Formula; Symmetry; Theory; Result
CsK4AuAs2; P63/mmc, #194; r²SCAN+rVV10; "absolute value of the nuclear quadrupole coupling constant of gold 784 MHz; maximum gold nuclear quadrupole resonance (NQR) frequency 392 MHz"
NiRuRhIr; R3m, #160; r2SCAN; "absolute value of the nuclear quadrupole coupling constant of iridium 80.5 MHz; maximum iridium nuclear quadrupole resonance (NQR) frequency 40.2 MHz"